amorphous Si3N4 film surface with NH2 and NH site densities of 4.3 and 4.3 nm⁻², respectively, reaction N-H* + SiH2I2 → N-SiH2I* + HI, A = 1.16 nm², P = 10 Pa
functional: transition-state theory on r2SCAN+rVV10
remark: this method missed its lab check on sticking probabilities; its edge-sharing tetrahedra may be unusually reactive; one patch of a glass that a learned potential made; the adsorbed by-product has given its proton to another atom; the adsorbed molecule has a nearly broken bond; the slab has a lower form
log10 of the net turnover frequency in s⁻¹ at 150 °C, neglecting competing reactions: 3.6
log10 of the net turnover frequency in s⁻¹ at 250 °C, neglecting competing reactions: 2.6
log10 of the net turnover frequency in s⁻¹ at 350 °C, neglecting competing reactions: 1.8
log10 of the net turnover frequency in s⁻¹ at 450 °C, neglecting competing reactions: 1.3

bare C54 TiSi2(001) surface, reaction MoCl5 → MoCl4* + Cl* at a full inhibitor layer of trimethoxy(propyl)silane (bound by Si(nPr)(OMe)3 → SiC5H13O2* + CH3O*; 1.3 per nm²), less one molecule per cell,, A = 1.57 nm², P = 10 Pa
functional: transition-state theory on rev-vdW-DF2//r2SCAN+rVV10
remark: not checked against measurements; from a constrained structure, not a true saddle; the product can fall back, so it assumes a further step that takes 1 s; the slab has a lower form; with estimated vibrations
log10 of the net turnover frequency in s⁻¹ at 250 °C, neglecting competing reactions: 2.8
log10 of the net turnover frequency in s⁻¹ at 400 °C, neglecting competing reactions: 2.6
log10 of the net turnover frequency in s⁻¹ at 550 °C, neglecting competing reactions: 2.5

amorphous TiO2 with 4.1 OH per nm², reaction Ru(tmm)(CO)3 → Ru(tmm)(CO)2* + CO (Ru(tmm)(CO)3 = tricarbonyl(trimethylenemethane)ruthenium) at a full inhibitor layer of aniline (bound by aniline + OH* → C6H6N* + H2O; 2.7 per nm²), less one molecule per cell,, 1.46 nm² cell, gas at 10 Pa
functional: transition-state theory on rev-vdW-DF2//r2SCAN+rVV10
remark: not checked against measurements; an unconfirmed saddle; one patch of a glass that a learned potential made; with estimated vibrations
log10 of the net turnover frequency in s⁻¹ at 150 °C, neglecting competing reactions: -13.2
log10 of the net turnover frequency in s⁻¹ at 250 °C, neglecting competing reactions: -10.9
log10 of the net turnover frequency in s⁻¹ at 350 °C, neglecting competing reactions: -9.3

amorphous InGaZnO4 with 6.9 OH per nm², reaction O-H* + Ru(tmm)(CO)3 → O-Ru(CO)3(tmm·H)* (Ru(tmm)(CO)3 = tricarbonyl(trimethylenemethane)ruthenium), 1.16 nm² cell, gas at 10 Pa
functional: transition-state theory on rev-vdW-DF2//r2SCAN+rVV10
remark: this method missed its lab check on sticking probabilities; a lower path may exist; one patch of a glass that a learned potential made; the product can fall back, so it assumes a further step that takes 1 s; the saddle may be that of another motion; the slab has a lower form
log10 of the net turnover frequency in s⁻¹ at 150 °C, neglecting competing reactions: -8.1
log10 of the net turnover frequency in s⁻¹ at 250 °C, neglecting competing reactions: -9.2
log10 of the net turnover frequency in s⁻¹ at 350 °C, neglecting competing reactions: -9.9
log10 of the net turnover frequency in s⁻¹ at 450 °C, neglecting competing reactions: -10.4

bare Mo(110) surface, reaction MoO2Cl2 → MoO2Cl* + Cl* at a full inhibitor layer of diethyl sulfide (bound by Et2S → C2H5S* + C2H5*; 2.6 per nm²), A = 1.54 nm², P = 10 Pa
functional: transition-state theory on r2SCAN+rVV10
remark: not checked against measurements; the inhibitors move aside, over an unknown barrier; the product can fall back, so it assumes a further step that takes 1 s; with estimated vibrations
log10 of the net turnover frequency in s⁻¹ at 250 °C, neglecting competing reactions: -5.3
log10 of the net turnover frequency in s⁻¹ at 400 °C, neglecting competing reactions: -4.1
log10 of the net turnover frequency in s⁻¹ at 550 °C, neglecting competing reactions: -3.4

bare Ru(0001), reaction PhPO3H2 → C6H6O3P* + H* (by O-H scission; PhPO3H2 = phenylphosphonic acid), 1.01 nm² cell, gas at 10 Pa
functional: transition-state theory on rev-vdW-DF2//r2SCAN+rVV10
remark: this method missed its lab check on sticking probabilities
log10 of the net turnover frequency in s⁻¹ at 150 °C, neglecting competing reactions: 4.3
log10 of the net turnover frequency in s⁻¹ at 250 °C, neglecting competing reactions: 4.3
log10 of the net turnover frequency in s⁻¹ at 350 °C, neglecting competing reactions: 4.2
log10 of the net turnover frequency in s⁻¹ at 450 °C, neglecting competing reactions: 4.2

bare W(110) surface, reaction HfCl4 → HfCl3* + Cl* at a full inhibitor layer of methanesulfonic acid (bound by MeSO3H → CH3SO3* + ½ H2; 6.1 per nm²), A = 1.48 nm², P = 10 Pa
functional: transition-state theory on r2SCAN+rVV10
remark: not checked against measurements; a product has no bond to the surface, and might desorb; an inhibitor lifts off the surface, over an unknown barrier; from a constrained structure, not a true saddle; includes a rearrangement of the surface; the inhibitors move aside, over an unknown barrier; the product can fall back, so it assumes a further step that takes 1 s; with estimated vibrations
log10 of the net turnover frequency in s⁻¹ at 150 °C, neglecting competing reactions: -0.5
log10 of the net turnover frequency in s⁻¹ at 250 °C, neglecting competing reactions: -3.1
log10 of the net turnover frequency in s⁻¹ at 350 °C, neglecting competing reactions: -4.8

a-Al2O3 (7.2 OH/nm²), reaction O-H* + AlMe2(OiPr) → O-AlMe2* + iPrOH (AlMe2(OiPr) = isopropoxodimethylaluminium) at a full inhibitor layer of bis(dimethylamino)dimethylsilane (bound by SiMe2(NMe2)2 + H* → SiC4H12N* + C2H7N; 1.8 per nm²), A = 1.11 nm², P = 10 Pa
functional: transition-state theory on rev-vdW-DF2//r2SCAN+rVV10
remark: not checked against measurements; one patch of a glass that a learned potential made; the slab has a lower form; with estimated vibrations
log10 of the net turnover frequency in s⁻¹ at 150 °C, neglecting competing reactions: -2.1
log10 of the net turnover frequency in s⁻¹ at 250 °C, neglecting competing reactions: -0.1
log10 of the net turnover frequency in s⁻¹ at 350 °C, neglecting competing reactions: -0.4

a-SiO2 (4.1 OH/nm²), reaction O-[C5H13O2Si]* + HfI4 → O-HfI3* + [C5H13O2Si]I at a full inhibitor layer of trimethoxy(propyl)silane (bound by Si(nPr)(OMe)3 + H* → SiC5H13O2* + CH4O; 2.8 per nm²), A = 1.45 nm², P = 10 Pa
functional: transition-state theory on ωB97M-V//r2SCAN+rVV10
remark: not checked against measurements; a higher saddle may lie on the way; an unconfirmed saddle; one patch of a glass that a learned potential made; the separated products may be too high; the slab has a lower form; with estimated vibrations
log10 of the net turnover frequency in s⁻¹ at 150 °C, neglecting competing reactions: -23.9
log10 of the net turnover frequency in s⁻¹ at 250 °C, neglecting competing reactions: -19.5
log10 of the net turnover frequency in s⁻¹ at 350 °C, neglecting competing reactions: -16.6

clean TiN(100), reaction Ru(EtCp)2 → C14H17Ru* + H* (by C-H scission, on the surface's metal atoms; Ru(EtCp)2 = bis(ethylcyclopentadienyl)ruthenium) at a full inhibitor layer of butyltrihydroxysilane (bound by Si(nBu)(OH)3 → SiC4H11O3* + ½ H2; 5.6 per nm²), A = 1.78 nm², P = 10 Pa
functional: transition-state theory on r2SCAN+rVV10
remark: not checked against measurements; a surface atom is drawn up, over an unknown barrier; from a constrained structure, not a true saddle; its electronic state is in doubt; the final products' energy is unknown; with estimated vibrations
log10 of the net turnover frequency in s⁻¹ at 150 °C, neglecting competing reactions: -100.5
log10 of the net turnover frequency in s⁻¹ at 250 °C, neglecting competing reactions: -81.5
log10 of the net turnover frequency in s⁻¹ at 350 °C, neglecting competing reactions: -68.5

hydroxylated monoclinic ZrO2 (-111) surface with a bridging OH density of 4.5 nm⁻², reaction O-[C5H13O2Si]* + MoO2Cl2 → O-MoOCl2(O[C5H13O2Si])* at a full inhibitor layer of trimethoxy(propyl)silane (bound by Si(nPr)(OMe)3 + H* → SiC5H13O2* + CH4O; 2.3 per nm²), A = 1.33 nm², P = 10 Pa
functional: transition-state theory on rev-vdW-DF2//r2SCAN+rVV10
remark: not checked against measurements; from a constrained structure, not a true saddle; other bonds change too; the product can fall back, so it assumes a further step that takes 1 s; the true top may be higher; with estimated vibrations
log10 of the net turnover frequency in s⁻¹ at 250 °C, neglecting competing reactions: -14.3
log10 of the net turnover frequency in s⁻¹ at 400 °C, neglecting competing reactions: -14.4
log10 of the net turnover frequency in s⁻¹ at 550 °C, neglecting competing reactions: -14.4

bare Cu(111), reaction Hf(MeCp)2Me(OMe) → C14H19HfO* + H* (by C-H scission; Hf(MeCp)2Me(OMe) = methoxo(methyl)bis(methylcyclopentadienyl)hafnium), 1.48 nm² cell, gas at 10 Pa
functional: transition-state theory on rev-vdW-DF2//r2SCAN+rVV10
remark: this method missed its lab check on sticking probabilities; assumes that the H is carried off
log10 of the net turnover frequency in s⁻¹ at 150 °C, neglecting competing reactions: -7.6
log10 of the net turnover frequency in s⁻¹ at 250 °C, neglecting competing reactions: -6.8
log10 of the net turnover frequency in s⁻¹ at 350 °C, neglecting competing reactions: -6.2
log10 of the net turnover frequency in s⁻¹ at 450 °C, neglecting competing reactions: -5.8